Computed values

Mg3Y2Si3N8 [Pm], Sb substituting for Si (site 2 of 2), 1 in 6; vdW-DF2 (remark: doubtful: it includes the strain energy of another functional's geometry); substitution energy E_sub 5.41 eV
TiV2NiSi2 [R-3m]; DFT-LDA (remark: doubtful: it includes the strain energy of another functional's geometry); heat of formation -0.02 eV/atom
monoclinic CsTe2Ti [C2/c]; r2SCAN+SOC (remark: doubtful); reciprocal of the direction-averaged inverse hole effective mass 4.303 mₑ
K2CdPbO4 [P2/m]; GGA-PBEsol; V/N 15.2 Å³/atom
Sc2BiSe [C2/m]; DFT-LDA; V/N 22.1 Å³/atom
MgCu2SiS4 [I-42m], (100) surface, 8.1 Å film; r²SCAN; electron affinity 4.55 eV
tetragonal FePPdPt4 [P4/mmm], neutral Pt-on-Pd antisite defect, 28-atom cell, from the pure elements; GAM (remark: not the ground state; doubtful: it includes the strain energy of another functional's geometry); ΔE_f -0.08 eV
tetragonal Nb5W4 [I4/mmm]; vdW-DF3-opt1; density of electronic states g(E) within roughly 0.2 eV on either side of the Fermi level 0.754 states/eV per atom
trigonal CoGeMn [P31m], neutral vacant Ge site (next to 3 Co and 6 Mn), 27-atom cell, from the pure elements; HSE (remark: doubtful: it includes the strain energy of another functional's geometry); ΔE_f 1.01 eV
tetragonal BaSr2Zn [P4mm], neutral vacant Zn site, 32-atom cell; GGA-PBEsol; density of electronic states g(E) within roughly 0.4 eV on either side of the Fermi level 1.099 states/eV per atom
triclinic As10P2Ru4Y [P1]; r²SCAN; density of electronic states g(E) within roughly 0.4 eV on either side of the Fermi level 0.361 states/eV per atom; E_mix (ref. YRu4P12 and YRu4As12, both Im-3) 9.913 meV/atom
tetragonal Au7Mn [I4/mmm], neutral vacant Mn site, 32-atom cell, Au-rich; PET-OMat-S (machine-learned potential); ΔE_f 0.14 eV
rhombohedral GaMg3 (0001) [R-3m], 9.9 Å film; r²SCAN (remark: doubtful: the k-mesh, or the interpolation on it, may be too coarse); workfunction 3.70 eV
Ga5Al2As6Sb [Cm], neutral Sb-on-As antisite (site 6 of 6), 42-atom cell; HSE; theoretical widest DOS gap near the Fermi level E_F 0.692 eV; theoretical electronic gap between occupied and empty levels 0.692 eV
MgRh6SiAs3 [P-6m2]; HSE; density of electronic states g(E) within roughly 0.4 eV on either side of the Fermi level 0.322 states/eV per atom
monoclinic I2Se2Zr [C2/m], 2D sheet, 3 layers; HSE06+D3; theoretical E_g (direct) 2.080 eV
monoclinic ordered Mg0.5Cd0.5Te0.5Se0.5 [Cc]; HSE; reciprocal of the direction-averaged inverse hole effective mass 0.395 mₑ; arithmetic mean of the Voigt and Reuss shear moduli 15.41 GPa; E_VRH 41.32 GPa; E_mix (ref. MgCdSe2 and MgCdTe2, both I-42d) 9.043 meV/atom; Hill-averaged Poisson ratio 0.341; longitudinal sound speed in the polycrystalline material 3.720 km/s
rhombohedral ordered Mg0.25Cd0.5Zn0.25S [R3m]; GGA-PBEsol; lowest optical phonon frequency at Γ (imaginary shown as negative) 35.42 cm-1
trigonal Co3NiRu2 (11-20) [P3m1], 6.5 Å film; GGA-PBEsol; density of electronic states g(E) within roughly 0.2 eV on either side of the Fermi level 1.362 states/eV per atom; spin polarization around the Fermi energy -41.03 %; maximum local spin moment 1.934 μB
C2TiV2, (11-20)-oriented slab, about 7 Å thick (on the ordered crystal's own axes), with Cr for the outermost Ti; r²SCAN; density of electronic states g(E) within roughly 0.2 eV on either side of the Fermi level 0.525 states/eV per atom; spin polarization around the Fermi energy 5.17 %; maximum local spin moment 2.162 μB
Ta3TiV6Cu2 [R3m]; PET-OMAD-S (machine-learned potential); V/N 14.1 Å³/atom
trigonal NO3Zr12 [P312]; r²SCAN; calculated density 6.639 g/cm^3; mean nearest-neighbor separation 2.290 angstrom; a 5.684 angstrom; unit-cell edge length c 10.34 angstrom; mean nearest-neighbour (NN) distance of oxygen for a coordination number of 6 2.300 angstrom; mean nearest-neighbour (NN) distance of nitrogen for a coordination number of 6 2.278 angstrom
monoclinic AuNaSe2 [P21/c]; HSE; theoretical widest DOS gap near the Fermi level E_F 1.621 eV; theoretical electronic gap between occupied and empty levels 1.621 eV
hexagonal As2Ti6Zn [P-62m]; GGA-PBEsol; lowest optical phonon frequency at Γ (imaginary shown as negative) 123.4 cm-1